Computed values

At the DFT-r2SCAN level, intergranular chlorine diffusion along the Σ3(111)[1-10] symmetrical tilt boundary in fcc copper (remark: this method missed its lab check) shows an energy barrier for migration along [1-10] of the pair formed by Cl on a Cu site and a Cu vacancy of 1.10 eV and an energy barrier for migration along [11-2] of the pair formed by Cl on a Cu site and a Cu vacancy of 1.10 eV.